DFT results

Crystal	Space group	Case	Method	Remark	Result
Sr<sub>2</sub>GaTaO<sub>6</sub>	#87	Ta<sub>Ga</sub> center, optimal growth conditions for forming the defect	r²SCAN with HSE06 band edges	further charges may be stable	formation energy with Fermi level at valence band top (charge +2) -6.79 eV; formation energy with Fermi level at valence band top (charge +1) -2.19 eV; formation energy with Fermi level at valence band top (charge 0) 2.55 eV; formation energy with Fermi level at valence band top (charge -1) 7.46 eV
GeSi2As3	C2/m	Sn on As's site, site 4i at 0.34 0 0.95, in the growth that favours it most	r²SCAN+rVV10 with HSE06 band edges	-	formation energy with Fermi level at valence band top (charge 0) 1.35 eV; formation energy with Fermi level at valence band top (charge -1) 1.41 eV
YAB (YAl3(BO3)4)	R32	B vacancy, site 9e at 0.56 0 0.5, in the growth that favours it most	r²SCAN with HSE06 band edges	further charges may be stable	formation energy with Fermi level at valence band top (charge +2) 1.76 eV; formation energy with Fermi level at valence band top (charge +1) 2.67 eV; formation energy with Fermi level at valence band top (charge 0) 5.25 eV; formation energy with Fermi level at valence band top (charge -1) 7.31 eV; formation energy with Fermi level at valence band top (charge -2) 10.79 eV; formation energy with Fermi level at valence band top (charge -3) 14.53 eV
scheelite YNbO<sub>4</sub>	-	Ho<sub>Y</sub> center, optimal growth conditions for forming the defect	r²SCAN with HSE06 band edges	further charges may be stable	formation energy with Fermi level at valence band top (charge 0) 0.14 eV